Computed values

Crystal & System & Theory & Remark & Isotropic ¹H HFCC [MHz] & Principal value of A(¹H) with the smallest magnitude [MHz] & Middle eigenvalue of the ¹H hyperfine matrix (ordered by magnitude) [MHz] & Strongest principal hyperfine coupling to the hydrogen-1 nucleus [MHz] \\
\hline
a-InGaZnO$_{4}$ (cooling rate 3 K/ps) & H atom (neighbours In at 1.77 Å (which has 3 O), Ga at 1.94 Å (4 O); nearest O at 2.30 and 2.65 Å) at an O vacancy holding one H (charge 0; as H on metal; the missing O was bonded to 3 In; nearest metals In at 2.1 Å, In at 2.1 Å, In at 2.2 Å, Zn at 2.9 Å and Ga at 3.5 Å) & LAK on r2SCAN geometries & not checked against measurements; a learned potential made the glass; it may ionize in a larger cell; this form is never the stable one in HSE06 & 105 & 103 & 104 & 108 \\